Calculated properties

compound; space group; system; functional; remark; result
CaAlSiH(11-20) surface; P3m1; 10.3 Å slab; r2SCAN+rVV10; -; calculated minimum direct band gap 1.088 eV
La2PdIn2(010) surface; C2/m; 6.0 Å slab; rev-vdW-DF2; -; electronic density of states near the Fermi level (within about 0.2 eV) 0.896 states/eV per atom
Cs2AgCuBr6; I4/mmm; Ba substituting for Cs, 25% Ba; r2SCAN0; doubtful; "calculated widest band gap in the vicinity of the Fermi level 2.776 eV; net μ_spin per cell 0.500 μ_B; largest atomic spin magnetic moment 0.057 μ_B"
half-Heusler ScRhTe; -; -; PBEsol+DMFT; -; "long-time d-shell moment in the paramagnet (maximum over sites) 0.034 μ_B; largest unscreened (instantaneous) d-shell local moment 1.102 μ_B"